DFT results

Calculations on the Σ17 STGB with boundary plane (530) and tilt axis [001] in cubic rock-salt MgO with r2SCAN (remark: a lower structure may exist) yield a d_min(Mg-Mg) of 2.87 Å, a shortest Mg···O contact of 1.97 Å and a d_min(O-O) of 2.88 Å.

Calculations on acetone adsorbed on amorphous HfO2 with 6.7 OH per nm² (coverage 0.84 per nm², intact) with r2SCAN+rVV10 (remark: one small patch, and a learned potential made the glass; a bond of the surface opens) yield a length of the shortest adsorbate-to-surface O-Hf bond of 2.15 Å, a length of the shortest adsorbate-to-surface C-O bond of 1.46 Å and a largest change in carbon-oxygen bond length on adsorption of 0.189 Å.

Calculations on migration of the Ga_{Ir}–V_{Ir} pair in fcc iridium (path: the lowest for long-range travel) with RPBE yield a migration energy of 2.30 eV.

With PBEsol on HSE06 geometries, we obtain for the complex formed by the silicon vacancy and the oxygen vacancy in α-quartz silicon(IV) oxide (charge -1, spin 1/2, about C1 symmetry) a total oxygen spin population of 0.97 electrons and a total silicon spin population of 0.03 electrons.